DFT results

SrCN2 [C2/m]
functional: r2SCANh
remark: without LO-TO splitting
highest Γ-point phonon frequency: 2086 cm-1

TaK3SeS3 [R3c]
functional: r2SCAN+rVV10
remark: without LO-TO splitting
highest Γ-point phonon frequency: 436 cm-1

Zn3CdS4 [P-43m]
functional: DFT-r2SCAN
remark: without LO-TO splitting
highest Γ-point phonon frequency: 324 cm-1

Sn5TlIr4TiSc4Li5 [I-4]
functional: r2SCANh
remark: without LO-TO splitting
highest Γ-point phonon frequency: 413 cm-1

AgSi2P3 [Cmc2_1]
functional: HSEsol
remark: without LO-TO splitting
highest Γ-point phonon frequency: 540 cm-1

V2CuO6 [P-1]
functional: r2SCAN+U
remark: without LO-TO splitting
highest Γ-point phonon frequency: 972 cm-1

Nb7ZrHgAg7O24 [R3]
functional: r2SCANh
remark: without LO-TO splitting
highest Γ-point phonon frequency: 897 cm-1

Na5Cu3Ti4O12 [C2/m]
functional: r2SCANh
remark: without LO-TO splitting
highest Γ-point phonon frequency: 763 cm-1

Ti3Mg2O8 [P4_332]
functional: PBE0
remark: without LO-TO splitting
highest Γ-point phonon frequency: 778 cm-1

Sn2Cu2SrTe4 [Cm]
functional: r2SCAN+rVV10
remark: without LO-TO splitting
highest Γ-point phonon frequency: 181 cm-1

Ti3GeO8 [Cmmm]
functional: r2SCANh
remark: without LO-TO splitting
highest Γ-point phonon frequency: 836 cm-1

Li2HfC3N6 [R-3c]
functional: r2SCANh
remark: without LO-TO splitting
highest Γ-point phonon frequency: 2318 cm-1

GeNbWO5N [Cc]
functional: r2SCANh
remark: without LO-TO splitting
highest Γ-point phonon frequency: 981 cm-1

Te2SO7 [Pmn21]
functional: r2SCAN+D4
remark: without LO-TO splitting
highest Γ-point phonon frequency: 1181 cm-1

YAlN2 [P3121]
functional: DFT-HSE06
remark: without LO-TO splitting
highest Γ-point phonon frequency: 864 cm-1

Mg3CuRbTe4 [Pm]
functional: HSEsol
remark: without LO-TO splitting
highest Γ-point phonon frequency: 300 cm-1

LiAlF4 [P21/c]
functional: r2SCAN+rVV10
remark: without LO-TO splitting
highest Γ-point phonon frequency: 717 cm-1

RuBi2Te4 [R-3m]
functional: r2SCAN+rVV10
remark: without LO-TO splitting
highest Γ-point phonon frequency: 176 cm-1

AlLaN2 [P3_121]
functional: DFT-r2SCAN
remark: without LO-TO splitting
highest Γ-point phonon frequency: 828 cm-1

KTiO(NO3)3 [P21]
functional: r2SCAN+rVV10
remark: without LO-TO splitting
highest Γ-point phonon frequency: 1609 cm-1

NbTaMnO6 [P2_12_12]
functional: r2SCAN+U
remark: without LO-TO splitting
highest Γ-point phonon frequency: 869 cm-1

Ba2SiO3CN2 [P-62m]
functional: PBE0
remark: without LO-TO splitting
highest Γ-point phonon frequency: 2130 cm-1

VLiO3 [Cc]
functional: DFT-r2SCAN
remark: without LO-TO splitting
highest Γ-point phonon frequency: 1008 cm-1

Sr4GeSiB4O14 [P-4]
functional: DFT-r2SCAN
remark: without LO-TO splitting
highest Γ-point phonon frequency: 1222 cm-1

BaCa(O2)2 [P-1]
functional: DFT-r2SCAN
remark: without LO-TO splitting
highest Γ-point phonon frequency: 930 cm-1

LiSbSe2 [Fd-3m]
functional: DFT-r2SCAN
remark: without LO-TO splitting
highest Γ-point phonon frequency: 239 cm-1

AuAgK2S2 [C2/m]
functional: r2SCANh
remark: without LO-TO splitting
highest Γ-point phonon frequency: 330 cm-1

Be4Sr3Si4B4O21 [P2_1]
functional: DFT-r2SCAN
remark: without LO-TO splitting
highest Γ-point phonon frequency: 1209 cm-1

NaAu [Fm-3m]
functional: DFT-HSE06
remark: without LO-TO splitting
highest Γ-point phonon frequency: 136 cm-1

HgAsP [Pna21]
functional: r2SCANh
remark: without LO-TO splitting
highest Γ-point phonon frequency: 382 cm-1

Cd2Hf7O16 [R-3]
functional: DFT-r2SCAN
remark: without LO-TO splitting
highest Γ-point phonon frequency: 787 cm-1

GeBO3 [R-3]
functional: DFT-HSE06
remark: without LO-TO splitting
highest Γ-point phonon frequency: 1255 cm-1